Simulation summary

When the (001) surface of Ni8Al (I4/mmm) (3.5 Å film) is calculated with PBEsol+SOC, the WF is 5.02 eV.

We ran GGA-PBEsol on the (100) surface of Hf2AlSi2 (Immm) (7.7 Å film) and found that its WF is 4.35 eV.

We ran r2SCAN+rVV10 on Cs3MnF7 (P4/mbm) and found that its largest local magnetic moment (spin contribution) is 2.569 μB.

We ran r2SCAN meta-GGA on a Mo-on-Ge substitution in L12 Ni3Ge (Pm-3m, cubic) (1-in-8 replacement) and found that its substitution energy E_sub is 1.17 eV.

When an In5N2P3(010) slab (Cm, monoclinic) (slab thickness = 5.8 Å) is calculated with HISS, the ionization potential (IP) is 5.95 eV.

When Hf4C2SbAs (P-6m2, hexagonal) is calculated with GGA-PBEsol, the elastic modulus C33 is 296.2 GPa, the elastic modulus C44 is 132.7 GPa, the VRH Poisson's ratio is 0.280, the polycrystalline P-wave velocity is 4.837 km/s, the polycrystalline transverse sound velocity is 2.674 km/s and the θ_D from elastic constants is 350.8 K.

We ran r2SCAN meta-GGA on La2YSn (P4/mmm, tetragonal) and found that its density of states within about 0.4 eV of the Fermi energy is 1.170 states/eV per atom.

When a Hf2TiSiC4(11-20) slab (P3m1, trigonal) (slab thickness = 6.8 Å) is calculated with HISS (remark: doubtful: it includes the strain energy of another functional's geometry), the surface energy per unit area is 1.74 J m⁻².